First-principles data

crystal, case, theory, remark, "ΔE_seg (reference: same defect in bulk MoSi₂, negative = segregation favored) [eV]"
diffusion of the Si vacancy along the (211) twin boundary in C11b MoSi2, -, RPBE, not checked against measurements, -0.74
diffusion of the pair of substitutional Sb and a vacancy on Si sites along the coincidence interface of tetragonal MoSi2(110) with Ti-terminated TiN(111), "4:9 coincidence cell, rotation angle 0.1°, TiN strained by 0.9% and 0.6%", RPBE, the same calculation in r2SCAN missed its lab check; an idealized interface, -1.20
diffusion of the Si self-interstitial along the coincidence interface of tetragonal MoSi2(110) with Si-terminated 3C-SiC(111), "4:9 coincidence cell, rotation angle 0.1°, SiC strained by -2% and -2.3%", RPBE, the same calculation in r2SCAN missed its lab check; an idealized interface, -2.52